First-principles data

Ba-substituted polar orthorhombic Hf$_{0.5}$Zr$_{0.5}$O$_{2}$ with Ba on 3.12% of cation sites and 1.56% of the O sites vacant to compensate it ((111) layer biaxially strained by 0%, one Zr$_{16}$Hf$_{15}$BaO$_{63}$ quasirandom cell, no configurational averaging) was studied in HSE06 on r²SCAN+rVV10 geometries (remark: not checked against measurements), where its theoretical band gap (counting any defect levels) equals 5.4 eV.
Within transition-state theory on optB88-vdW//r²SCAN+rVV10, bis(tert-butylimido)bis(dimethylamido)molybdenum adsorbed on a full inhibitor layer of trimethoxy(propyl)silane (bound by Si(nPr)(OMe)3 + H* → SiC5H13O2* + CH4O; 2.8 per nm²), less one molecule per cell, on a-SiO$_{2}$ (4.1 OH/nm²) (1.45 nm² periodic slab model) (remark: not checked against measurements; one patch of a glass that a learned potential made; the slab has a lower form; with estimated vibrations) is found to have a Arrhenius activation energy of molecular desorption (250 °C) of 1.25 eV, a log10 of the rate constant of molecular desorption in s⁻¹ (150 °C) of 4.8, a log10 of the rate constant of molecular desorption in s⁻¹ (250 °C) of 7.7 and a log10 of the rate constant of molecular desorption in s⁻¹ (350 °C) of 9.6.
Within LAK on r²SCAN geometries, an O atom (bonded to 2 In, 1 Ga and 1 Zn; 3.06 Å from the defect) at interstitial H (charge +1; as a hydroxyl; nearest metals Zn at 2.4 Å, In at 2.6 Å, In at 2.7 Å, In at 2.8 Å and In at 2.8 Å) in a-InGaZnO$_{4}$ (cooling rate 3 K/ps) (remark: such values missed their lab check; a learned potential made the glass) is found to have a quadrupole coupling C_Q of ¹⁷O of -2.57 MHz.
The etch step *Hf + *OH + HF(g) → *Hf-F + H2O(g) (HF turning OH into H2O; once the site has reacted with 1 HF) on bare monoclinic HfO2(-111) (1.31 nm² cell) was studied in HSE06-D3(BJ)//r²SCAN+rVV10 (remark: not checked against measurements), where its adsorption energy before reaction (negative if bound) equals -0.67 eV, its reaction energy (from the separated reactants to the separated products) equals -0.22 eV, its reaction energy (from the separated reactants to the adsorbed products, before desorption) equals -1.06 eV and its desorption energy of the gaseous product equals 0.84 eV.
Within r²SCAN+rVV10, a surface Ru atom (bonded to 9 Ru, and to C of the adsorbate; level with the adsorbate-free surface's top heavy atom; one of 3 alike) beside reacted SiMe3(OEt) (split into C4H11OSi (on Ru) and CH3 (on Ru)) on bare Ru(0001) (coverage 0.99 per nm²) (remark: other products may be lower) is found to have a shortest bond length Ru-Ru of 2.60 Å, a longest bond length Ru-Ru of 2.73 Å and a bond length Ru-C (to the adsorbate) of 2.28 Å.
the gas-phase dissociation Ti(NMe2)(OH) → Ti(NMe2) + OH was studied in r²SCAN-D4//ωB97X-D3(BJ) (remark: not checked against measurements; a ground state's spin is unsure), where its bond dissociation energy at 0 K equals 5.20 eV.
Within RPBE, Al_2 adsorbed on O-for-N substituted TiN(111) (the next N layer fully replaced by O) (lowest total energy among the structures sampled, no cluster-surface reaction) (remark: the same calculation in r2SCAN+rVV10 missed its lab check; an idealized termination) is found to have a binding energy per atom against isolated adatoms (positive if bound) of -0.13 eV, an energy to detach one atom as an isolated adatom of -0.26 eV, an energy per atom relative to the bulk metal of 0.28 eV and a binding energy per atom against free atoms (positive if bound) of 2.88 eV.
In on Si's site next to N on Si's site in diamond cubic Si [Fd-3m] (charge 0, atom: In with 1 N at 2.51 Å and 3 Si at 2.55 Å, part of the defect) was studied in PBEsol ΔSCF on r²SCAN geometries (remark: such values missed their lab check, which had only other elements; one k-point can split like atoms by about 0.3 eV), where its core-level In 3d binding-energy shift (relative to In on Si's site at charge -1) equals 0.98 eV.